## Sc2TiO5 (space group Cmcm)
DD-r²SCANH results
calculated energy gap: 5.76 eV

## La₂ZnSb₄ (space group #115)
the Boltzmann equation for a metal (r²SCAN, scaled by Ziman's formula, with PBEsol's spin-orbit correction) results
electrical resistivity due to phonon scattering at 77 K in the Ziman approximation, using r2SCAN with any correction for spin-orbit interaction: 9.07 μΩ cm

## double perovskite Sr₂CaWO₆ (space group #14), (111) surface
DFT (r2SCAN) results
specific surface energy: 1.17 J/m2

## SnSi₂O₆ (space group #15)
DFT (r2SCAN) results
ε_∞: 2.90
lowest optical phonon frequency at Γ: 127 cm⁻¹
top of the phonon spectrum at Γ with the LO–TO correction applied: 1208 cm⁻¹
average frequency ω_avg of the polar lattice vibrations: 269 cm⁻¹

## NaBaSbS₃ (space group #14)
DFT (r2SCAN) results
magnetic moment per atom: 0.00 Bohr magnetons per atom

## TiSn4O10 (space group P-421m)
hybrid DFT (HSE06) results
magnetic moment per atom: 0.00 Bohr magnetons per atom

## CuGaTeO₆ (space group #102)
r²SCAN+U results
average volume per atom: 10.3 Å³ per atom

## Mg₃HgTe₄ (space group #160), (112̄0) surface
r²SCAN+rVV10 results
ionization energy: 5.62 eV

## Ni₂GaS₃ (space group #9)
DFT (r2SCAN) results
magnetic moment per atom: 0.00 Bohr magnetons per atom

## RaGeO₃ (space group #166)
DFT (r2SCAN) results
magnetic moment per atom: 0.00 Bohr magnetons per atom

## KPbBP₂O₈ (space group #9)
DFT (r2SCAN) results
theoretical density: 4.11 g/cm^3
energy relative to competing phases: -16 meV atom⁻¹
E_coh per atom: 5.40 eV per atom
experimental value: KPbBP2O8 (I-42d): density = 4.185 g/cm³ (single crystal, calculated from X-ray cell, X-ray diffraction)

## CdGe2O5 (space group P-1)
DFT (r2SCAN) results
magnetic moment per atom: 0.00 Bohr magnetons per atom